First-principles data

1. monoclinic O2Zr (space group P21/c), nitrogen interstitial defect (N_{i}), charge +2, spin 1/2, about C1 symmetry, nucleus: Zr with 7 O at 2.03 to 2.28 Å, 2.96 Å from the atom with the most spin: DD-PBE0 on HSE06 geometries quadrupole coupling eQVzz/h of ⁹¹Zr -28.1 MHz, net spin on the atom (in its Voronoi cell) 0.008 electrons